Computed values

With r2SCAN+rVV10, we obtain for triclinic Cl4 Mo1 O1 in P-1 an average electron effective mass of 8.00 m_0.

With r²SCAN, we obtain for monoclinic Li2 Mg3 O6 Pb1 in C2/m a mean atomic volume of 10 Å^3/atom.

With r²SCAN, we obtain for thiospinel CuCr₂S₄ a bare Drude plasma energy of 1.71 eV, a solar energy absorption of an opaque layer of 67 %, a T_vis of a 10 nm film of 44 % and an average imaginary part of the interband relative permittivity (800–2500 nm) of 7.4.

Calculations on orthorhombic Ba1 Mo1 N2 O1 in C222₁ with r²SCAN yield a ratio of bulk to shear moduli (K/G) of 1.80, a v_l of 5.61 km s⁻¹, a transverse speed of sound of 3.17 km s⁻¹, an average elastic wave velocity v_m of 3.53 km s⁻¹, a Debye temperature θ_D of 432 K and a minimum lattice thermal conductivity κ_min of 1.1 W m-1 K-1.

With r²SCAN, we obtain for tetragonal Cu1 Mn2 Zr3 in P4/mmm a Zr 4d PDOS per atom integrated over occupied states of 3.3, an occupied Zr 4d band center relative to the Fermi level of -1.90 eV, a Mn 3d PDOS per atom integrated over occupied states of 5.5, an occupied Mn 3d band center relative to the Fermi level of -2.85 eV, a Cu 3d PDOS per atom integrated over occupied states of 9.6 and an occupied Cu 3d band center relative to the Fermi level of -3.47 eV.

With r²SCAN, we obtain for Ca5P3H in P63/mcm an average Bader charge of Ca of 1.40 e, an average Bader charge of P of -2.07 e and an average Bader charge of H of -0.80 e.

Calculations on orthorhombic Fe1 Nb1 Pt1 Ru1 in Pmmm with r²SCAN yield a Fermi-level DOS including spin-orbit effects of 0.48 per eV per atom and a spin-orbit-corrected cohesive energy E_coh of 5.92 eV per atom.

With r²SCAN, we obtain for hexagonal Pd1 Ru2 Sc3 Sn3 in P-62m (remark: metallic, and in good metals electrons carry most of the heat) a ratio of bulk to shear moduli (K/G) of 2.46, a v_l of 5.00 km s⁻¹, a transverse speed of sound of 2.57 km s⁻¹, an average elastic wave velocity v_m of 2.87 km s⁻¹, a Debye temperature θ_D of 322 K and a minimum lattice thermal conductivity κ_min of 0.80 W m-1 K-1.

Calculations on monoclinic Bi1 Se3 Y1 in P2₁/m with r2SCAN+rVV10 yield a calculated derivative of the smallest direct gap with respect to ln V of -0.52 eV and a hydrostatic bulk modulus of 32.6 GPa.

With r²SCAN, we obtain for monoclinic ordered Cs₀.₅Rb₀.₅SbO₂ in C2 an effective mass of holes in the c direction of 1.3 m_0, a hole effective mass along [010] of 16 m_0 and a hole effective mass along a* of 18 m_0.

With r²SCAN, we obtain for orthorhombic Ga2 La5 Rh1 in Pbam a D(E_F) of 0.88 per eV per atom.

With r²SCAN, we obtain for Ca2LaGa4 in Immm a mean atomic volume of 25 Å^3/atom.

Calculations on Ra2LaPaO6 in Fm-3m with r2SCAN shifted to the HSE06 gap with spin–orbit coupling yield a static refractive index n(0) of 1.96, an electronic contribution to the dielectric constant of 3.85, a real refractive index (589 nm) of 2.00, an Abbe number V_d of 40, a direct-transition absorption onset at α = 1 × 10⁴ cm⁻¹ of 5.43 eV and a calculated E_onset − E_g of 0.94 eV.

With r²SCAN, we obtain for ScWC2 in R-3m a real relative permittivity (n² − k²) at 633 nm of 5.2 and an optical dielectric constant (imaginary part, 633 nm) of 13.

Calculations on triclinic Cr2 Mg2 O7 in P-1 with r2SCAN+U yield a bulk modulus B of 92 GPa.

Calculations on orthorhombic NbC₂H₆SeCl₅ in Cmc2₁ with HSE yield a calculated electronic band gap of 2.6 eV.

Calculations on rhombohedral B2 Ca3 Pd7 in R-3m with r²SCAN yield a colour parameter L* of 80, an a* coordinate in CIELAB color space of -2, a b* value of 6 and a C* (CIELAB color) of 7.

With r²SCAN, we obtain for CaNiSn in P4/nmm a formation enthalpy of -0.5 eV per atom.

With r²SCAN, we obtain for LaTi2Fe9 in R-3m a Fe 3d PDOS per atom integrated over occupied states of 6.7 and an occupied Fe 3d band center relative to the Fermi level of -2.52 eV.

Calculations on CaNi2Sb in R-3m with r²SCAN yield a σ_abs/V for a small spherical nanoparticle in water at λ = 400–700 nm of 26 μm²/μm³ and a σ_abs/V for a small spherical nanoparticle in water at λ = 700–1350 nm of 8.3 μm²/μm³.

With r2SCAN+rVV10, we obtain for RbNa2Sn2I7 in Imm2 a principal component of the electric field gradient at the rubidium site of 0.35 ×10²¹ V/m², a η_Q(Rb) of 0.91, an absolute value of the nuclear quadrupole coupling constant of rubidium of 1.12 MHz, a position of the highest-frequency peak in the rubidium NQR spectrum of 0.631 MHz, a principal component of the electric field gradient at the sodium site of 0.077 ×10²¹ V/m² and a η_Q(Na) of 0.88.

Calculations on trigonal Ca2 Cs3 F9 K1 in P-3m1 with r²SCAN yield a net magnetization of 0.1 Bohr magnetons per atom.

With r²SCAN, we obtain for cubic Cu6 Ga1 Y12 in Im-3 a colour parameter L* of 78, an a* coordinate in CIELAB color space of 0.00, a b* value of 2 and a C* (CIELAB color) of 2.

Calculations on orthorhombic La7 Pt2 Te2 in Imm2 with r²SCAN yield a D(E_F) of 0.86 per eV per atom.

Calculations on rhombohedral Br8 Mn3 Sr1 in R-3m with r2SCAN+U+rVV10 yield a principal component of the electric field gradient at the strontium site of 2.43 ×10²¹ V/m², a η_Q(Sr) of 0.00, an absolute value of the nuclear quadrupole coupling constant of strontium of 17.9 MHz, a position of the highest-frequency peak in the strontium NQR spectrum of 2.98 MHz, a principal component of the electric field gradient at the manganese site of 1.41 ×10²¹ V/m² and a η_Q(Mn) of 0.85.

With r²SCAN, we obtain for RhPtGa4 in P4/mmm a reflectance at a wavelength of 450 nm of 39 %, a reflectance at a wavelength of 550 nm of 62 %, a reflectance at a wavelength of 633 nm of 82 % and a reflectance at a wavelength of 650 nm of 84 %.

With r2SCAN+U+rVV10 shifted to the HSE06 gap, we obtain for rhombohedral Br8 In3 Mn1 Tl3 in R-3m a refractive index at 589 nm (E ⊥ c) of 2.34 and a refractive index along the c axis at 589 nm of 2.33.

Calculations on rhombohedral Li1 Mn1 O6 Pb2 in R3 with r²SCAN yield an O 2p PDOS per atom integrated over occupied states of 4.9 and an occupied O 2p band center relative to the Fermi level of -3.56 eV.

With r²SCAN, we obtain for tetragonal Au2 Ba1 Mg1 Zn1 in I-4m2 (remark: metallic, and in good metals electrons carry most of the heat) an electronic contribution to the thermal conductivity at 300 K (Wiedemann–Franz law) of 39 W m-1 K-1, a ratio of bulk to shear moduli (K/G) of 3.07, a v_l of 3.01 km s⁻¹, a transverse speed of sound of 1.43 km s⁻¹, an average elastic wave velocity v_m of 1.61 km s⁻¹, a Debye temperature θ_D of 167 K and a minimum lattice thermal conductivity κ_min of 0.39 W m-1 K-1.

With r²SCAN, we obtain for BaSrCa2Pd in P4/mmm an elastic modulus c11 of 37.2 GPa, an elastic modulus c12 of 15.1 GPa, an elastic modulus c13 of 13.8 GPa, an elastic modulus c33 of 39.4 GPa, an elastic modulus c44 of 10.8 GPa and an elastic modulus c66 of 12.7 GPa.

With r2SCAN+rVV10, we obtain for Na3SrEu2Bi3 in Amm2 a valence-band separation E_v1 − E_v2 within the VBM spin channel of 0.00 eV.

With r2SCAN+U shifted to the HSE06 gap, we obtain for monoclinic Ce1 K3 La2 O6 in C2/m a calculated E_onset − E_g of 0.37 eV, a direct-transition absorption onset at α = 10 × 10⁴ cm⁻¹ of 6.07 eV, a coefficient of direct absorption for 589 nm light of 0.00 per μm and a limiting efficiency of a 0.5-micrometre-thick solar cell based on the direct absorption spectrum of 4.6 %.